{"compound": "PtS (platinum sulfide)", "space_group": "P4_2/mmc", "system": "(112) face", "method": "DFT (r2SCAN)", "surface energy γ [J/m^2]": 1.1}
{"compound": "MgCdSi2As4", "space_group": "I-4", "method": "hybrid DFT (HSE06)", "theoretical direct gap Eg^dir [eV]": 1.90}
{"compound": "Ta-Nb-W compound Ta5Nb2W5", "space_group": "C2/m", "system": "(001) face, slab: large", "method": "the study of adsorption in HSE06 (starting from r2SCAN's structures)", "remark": "on one of two sides that nearly tie", "O adsorption energy (HSE06) [eV]": -2.194}
{"compound": "LaAsO3", "space_group": "P2_1/m", "method": "DD-r2SCANH with spin-orbit coupling", "lowest direct band-to-band transition energy minus band gap in DD-r2SCANH [eV]": 0.00}
{"compound": "Ti5Si2C3", "space_group": "R-3m", "system": "neutral Si vacancy, Si-rich", "method": "DFT (r2SCAN)", "ΔEf [eV]": 2.1}
{"compound": "Zr-Zn-Al compound Zr2Zn2Al", "space_group": "I4/mmm", "method": "DFT (r2SCAN)", "shear elastic modulus [GPa]": 54, "elastic modulus (E) [GPa]": 138}
{"compound": "SrPd3P2", "space_group": "C2/m", "system": "(11-2) surface", "method": "RPBE", "surface energy γ [J/m^2]": 0.6}
{"compound": "Cd3TeS2", "space_group": "Fdd2", "system": "(100) face", "method": "DFT (r2SCAN)", "surface energy γ [J/m^2]": 0.4}
{"compound": "WRu3Si2 (tungsten ruthenium silicide)", "space_group": "P2_1/m", "method": "DFT (r2SCAN)", "ΔEf [eV atom⁻¹]": -0.3}
{"compound": "Hf-Nb-Ga compound Hf3Nb2Ga3", "space_group": "P6_3/mcm", "system": "(10-10) face", "method": "DFT (r2SCAN)", "surface energy γ [J/m^2]": 2.1}
{"compound": "Ag2Mo2O7", "space_group": "P-1", "system": "(1-11) surface", "method": "DFT (r2SCAN)", "surface energy γ [J/m^2]": 0.4}
{"compound": "Ag2GeS3", "space_group": "Cmc21", "system": "(100) surface", "method": "DFT (r2SCAN)", "surface energy γ [J/m^2]": 0.2}